ordered Hf0.5Zr0.5O2 (Pc), lanthanum substitutional on hafnium next to an oxygen vacancy defect (LaHf–VO), polar orthorhombic phase, Hf and Zr in alternate (001) planes, charge -2, spin 1/2, on the O site with 2 Hf and 1 Zr at a mean 2.11 Å, about C1 symmetry, nucleus: Zr with 7 O at 2.04 to 2.33 Å, 6.19 Å from the atom with the most spin by DFT-HSE06 (remark: hardly checked against measurements for such a metal; much of the isotropic part may be the PAW potential's error; the isotropic part is numerically unsure by about 3 MHz; the orbital term is left out, and may be large; the isotropic part lacks core polarization) -> isotropic ⁹¹Zr hyperfine coupling a 7.14 MHz
monoclinic ZrO2 (P21/c), Cl on O's site next to Si on Zr's site, charge 0, spin 1/2, on the O site with 3 Zr at a mean 2.09 Å, about C1 symmetry, nucleus: Zr with 7 O at 2.07 to 2.27 Å, 3.18 Å from the atom with the most spin by DD-PBE0 on HSE06 geometries (remark: hardly checked against measurements for such a metal; this charge is never the stable one; much of the isotropic part may be the PAW potential's error; the isotropic part is numerically unsure by about 3 MHz; the orbital term is left out, and may be large; the isotropic part lacks core polarization) -> isotropic ⁹¹Zr hyperfine coupling a 33.9 MHz